Simulation summary

Formula, Space group, Functional, Volume [Å³/atom]
SrIn2SiSeS5, P31, HSE06+D3, 23.6
Sr3Bi2Se6, R-3m, r2SCAN+rVV10, 29.8
AgNb3S6, P63/mcm, r²SCAN, 19.9
YBe3N3, Pm-3n, r²SCAN, 8.4
ThP2O7, P212121, r²SCAN, 17.4
MgHgZn2Se4, I-42m, r2SCAN+rVV10, 24.8
Tl2In2SiS6, I4/mcm, r2SCAN+rVV10, 25.9
Sc6Hf2N7, P-3m1, r²SCAN, 12.2
Y3PdAu, R3, r²SCAN, 25.2
AuAl, P21/m, DFT-LDA, 16.6
K3GaCrN4, Pnna, r²SCAN, 17.2
Li2MgZrO4, I-4m2, HSE, 9.9